Calculated properties

- Fe-Co-Pd-Ni compound Fe7Co3PdNi3 (No. 99): DFT (r2SCAN) (remark: doubtful: it relaxed to a cell whose proportions differ from the given one's by over 8%) average volume per atom 11.8 Å³ per atom
- ordered WSe1.25Te0.75 (No. 8), +1.2% axial strain in the [010] direction: DFT (LDA) calculated minimum direct band gap 1.063 eV